orthorhombic Y2CuGe (No. 38)
functional: r2SCAN
unscreened Drude plasma energy: 2.48 eV
minimum unscreened plasma energy over polarizations: 1.72 eV
lowest bulk plasmon energy: 13.95 eV
solar-weighted absorptance of an optically thick sample: 52 %
visible light transmission (VLT) through a 10 nm film: 32 %
spectral width of the hyperbolic regime: 0.00 eV